DFT results

Compound	Space group	Case	Theory	Surface energy γ [J/m²]
(0 1 0) Ag$_{2}$GeS$_{3}$ surface	Cc, #9	terminated by S over GeS	r2SCAN	0.38